{"formula": "clean (10-10) surface of GaN", "case": "neutral Sn atom on Ga's site, 1.32 nm² surface cell", "xc": "rev-vdW-DF2//r2SCAN+rVV10", "remark": "r2SCAN+rVV10 missed its lab check; the reference has a trapped carrier, so it depends on that one's depth", "ΔE_seg from layer 6 to the surface layer, negative when the atom prefers the surface layer [eV]": -1.75, "total-energy difference E_2nd layer − E_6th layer [eV]": -0.74, "energy change on moving the atom from the sixth layer to the third layer [eV]": -0.30, "segregation energy from the sixth to the fourth atomic layer, negative if favourable [eV]": -0.25}
{"formula": "GaN (10-10) (clean surface, in-plane strain +3.0%)", "case": "neutral In atom on Ga's site, 1.40 nm² surface cell", "xc": "ωB97M-V//r2SCAN+rVV10", "remark": "r2SCAN+rVV10 missed its lab check", "ΔE_seg from layer 6 to the surface layer, negative when the atom prefers the surface layer [eV]": -0.09, "total-energy difference E_2nd layer − E_6th layer [eV]": 0.02, "energy change on moving the atom from the sixth layer to the third layer [eV]": -0.12, "segregation energy from the sixth to the fourth atomic layer, negative if favourable [eV]": -0.01}
{"formula": "Cl-passivated Si(110)", "case": "neutral Al atom on Si's site, 1.25 nm² surface cell", "xc": "HSE06-D3(BJ)//r2SCAN+rVV10", "remark": "r2SCAN+rVV10 missed its lab check; includes the strain of a crowded layer; its electronic state is in doubt", "ΔE_seg from layer 6 to the surface layer, negative when the atom prefers the surface layer [eV]": -0.54, "total-energy difference E_2nd layer − E_6th layer [eV]": 0.09, "energy change on moving the atom from the sixth layer to the third layer [eV]": 0.00, "segregation energy from the sixth to the fourth atomic layer, negative if favourable [eV]": -0.01}
{"formula": "GaN (10-10) (clean surface, in-plane strain +3.0%)", "case": "neutral Mg atom on Ga's site, 1.40 nm² surface cell", "xc": "r2SCAN+rVV10", "remark": "this method missed its lab check; a carrier lies partly on the slab's underside; its electronic state is in doubt; may include the trapping of the dopant's carrier", "ΔE_seg from layer 6 to the surface layer, negative when the atom prefers the surface layer [eV]": -1.03, "total-energy difference E_2nd layer − E_6th layer [eV]": 0.02, "energy change on moving the atom from the sixth layer to the third layer [eV]": -0.41, "segregation energy from the sixth to the fourth atomic layer, negative if favourable [eV]": -0.08}
{"formula": "H-passivated Si(110)", "case": "neutral Sn atom on Si's site, 1.25 nm² supercell", "xc": "r2SCAN+rVV10", "remark": "this method missed its lab check", "segregation energy from the sixth atomic layer to the top atomic layer (negative if favourable) [eV]": 0.05, "segregation energy from the sixth atomic layer to the second atomic layer (negative if favourable) [eV]": -0.10, "segregation energy from the sixth atomic layer to the third atomic layer (negative if favourable) [eV]": -0.03, "segregation energy from the sixth atomic layer to the fourth atomic layer (negative if favourable) [eV]": -0.01}
{"formula": "H-covered Ge(110)", "case": "neutral As atom on Ge's site, 1.36 nm² cell", "xc": "RPBE//r2SCAN+rVV10", "remark": "r2SCAN+rVV10 missed its lab check", "ΔE_seg from layer 6 to the surface layer, negative when the atom prefers the surface layer [eV]": 0.34, "total-energy difference E_2nd layer − E_6th layer [eV]": 0.10, "energy change on moving the atom from the sixth layer to the third layer [eV]": 0.03, "segregation energy from the sixth to the fourth atomic layer, negative if favourable [eV]": -0.01, "segregation energy from the sixth atomic layer to the top atomic layer, with that site's H gone to the gas as ½ H2 (negative if favourable) [eV]": -1.21}
{"formula": "Cl-passivated Si(110)", "case": "neutral Ge atom on Si's site, 1.25 nm² surface cell", "xc": "RPBE//r2SCAN+rVV10", "remark": "r2SCAN+rVV10 missed its lab check; includes the strain of a crowded layer", "ΔE_seg from layer 6 to the surface layer, negative when the atom prefers the surface layer [eV]": 0.34, "total-energy difference E_2nd layer − E_6th layer [eV]": 0.02, "energy change on moving the atom from the sixth layer to the third layer [eV]": 0.01, "segregation energy from the sixth to the fourth atomic layer, negative if favourable [eV]": 0.00}
{"formula": "H-passivated Ge(110)", "case": "neutral B atom on Ge's site, 1.36 nm² surface cell", "xc": "HSE06-D3(BJ)//r2SCAN+rVV10", "remark": "r2SCAN+rVV10 missed its lab check", "ΔE_seg from layer 6 to the surface layer, negative when the atom prefers the surface layer [eV]": -0.44, "total-energy difference E_2nd layer − E_6th layer [eV]": -0.06, "energy change on moving the atom from the sixth layer to the third layer [eV]": 0.00, "segregation energy from the sixth to the fourth atomic layer, negative if favourable [eV]": -0.01, "segregation energy from the sixth atomic layer to the top atomic layer, with that site's H gone to the gas as ½ H2 (negative if favourable) [eV]": 0.20}
{"formula": "clean GaN(10-10)", "case": "neutral Ge atom on Ga's site, 1.32 nm² cell", "xc": "r2SCAN+rVV10", "remark": "this method missed its lab check; the reference has a trapped carrier, so it depends on that one's depth", "ΔE_seg from layer 6 to the surface layer, negative when the atom prefers the surface layer [eV]": -1.09, "total-energy difference E_2nd layer − E_6th layer [eV]": -0.97, "energy change on moving the atom from the sixth layer to the third layer [eV]": -0.22, "segregation energy from the sixth to the fourth atomic layer, negative if favourable [eV]": -0.32}
{"formula": "clean (10-10) surface of AlN", "case": "neutral Ge atom on Al's site, 1.23 nm² surface cell", "xc": "HSE06-D3(BJ)//r2SCAN+rVV10", "remark": "r2SCAN+rVV10 missed its lab check", "ΔE_seg from layer 6 to the surface layer, negative when the atom prefers the surface layer [eV]": -1.94, "total-energy difference E_2nd layer − E_6th layer [eV]": -1.04, "energy change on moving the atom from the sixth layer to the third layer [eV]": -0.40, "segregation energy from the sixth to the fourth atomic layer, negative if favourable [eV]": -0.45}
{"formula": "Cl-covered Si(110)", "case": "neutral Sb atom on Si's site, 1.25 nm² cell", "xc": "r2SCAN+rVV10", "remark": "this method missed its lab check; includes the strain of a crowded layer", "ΔE_seg from layer 6 to the surface layer, negative when the atom prefers the surface layer [eV]": -0.02, "total-energy difference E_2nd layer − E_6th layer [eV]": 0.08, "energy change on moving the atom from the sixth layer to the third layer [eV]": 0.01, "segregation energy from the sixth to the fourth atomic layer, negative if favourable [eV]": -0.04, "segregation energy from the sixth atomic layer to the top atomic layer, with that site's Cl gone to the gas as ½ Cl2 (negative if favourable) [eV]": 0.23}
{"formula": "clean (10-10) surface of GaN", "case": "neutral C atom on N's site, 1.32 nm² surface cell", "xc": "HSE06-D3(BJ)//r2SCAN+rVV10", "remark": "r2SCAN+rVV10 missed its lab check", "ΔE_seg from layer 6 to the surface layer, negative when the atom prefers the surface layer [eV]": -0.96, "total-energy difference E_2nd layer − E_6th layer [eV]": -0.48, "energy change on moving the atom from the sixth layer to the third layer [eV]": -0.45, "segregation energy from the sixth to the fourth atomic layer, negative if favourable [eV]": -0.09}
{"formula": "H-passivated Si(110)", "case": "neutral Pb atom on Si's site, 1.25 nm² surface cell", "xc": "RPBE//r2SCAN+rVV10", "remark": "r2SCAN+rVV10 missed its lab check", "ΔE_seg from layer 6 to the surface layer, negative when the atom prefers the surface layer [eV]": 0.06, "total-energy difference E_2nd layer − E_6th layer [eV]": -0.16, "energy change on moving the atom from the sixth layer to the third layer [eV]": -0.04, "segregation energy from the sixth to the fourth atomic layer, negative if favourable [eV]": -0.02}
{"formula": "H-passivated Ge(110)", "case": "neutral C atom on Ge's site, 1.36 nm² surface cell", "xc": "RPBE//r2SCAN+rVV10", "remark": "r2SCAN+rVV10 missed its lab check", "ΔE_seg from layer 6 to the surface layer, negative when the atom prefers the surface layer [eV]": -1.50, "total-energy difference E_2nd layer − E_6th layer [eV]": -0.34, "energy change on moving the atom from the sixth layer to the third layer [eV]": -0.08, "segregation energy from the sixth to the fourth atomic layer, negative if favourable [eV]": -0.03}
{"formula": "H-passivated Si(110)", "case": "neutral As atom on Si's site, 1.25 nm² surface cell", "xc": "rev-vdW-DF2//r2SCAN+rVV10", "remark": "r2SCAN+rVV10 missed its lab check", "ΔE_seg from layer 6 to the surface layer, negative when the atom prefers the surface layer [eV]": 0.42, "total-energy difference E_2nd layer − E_6th layer [eV]": 0.10, "energy change on moving the atom from the sixth layer to the third layer [eV]": 0.03, "segregation energy from the sixth to the fourth atomic layer, negative if favourable [eV]": 0.00, "segregation energy from the sixth atomic layer to the top atomic layer, with that site's H gone to the gas as ½ H2 (negative if favourable) [eV]": -0.94}
{"formula": "GaN (10-10) (clean surface, in-plane strain +3.0%)", "case": "neutral O atom on N's site, 1.40 nm² surface cell", "xc": "rev-vdW-DF2//r2SCAN+rVV10", "remark": "r2SCAN+rVV10 missed its lab check; may include the trapping of the dopant's carrier", "ΔE_seg from layer 6 to the surface layer, negative when the atom prefers the surface layer [eV]": -1.24, "total-energy difference E_2nd layer − E_6th layer [eV]": -0.11, "energy change on moving the atom from the sixth layer to the third layer [eV]": -0.33}